Calculated properties

compound & symmetry & method & remark & mixing enthalpy with respect to Fd-3m MgRh₂O₄ and Fd-3m ZnRh₂O₄ [meV atom⁻¹] \\
\hline
ordered Mg₀.₅Zn₀.₅Rh₂O₄ & F-43m, no. 216 & r2SCAN meta-GGA & doubtful: it includes the strain energy of another functional's geometry & -1.319 \\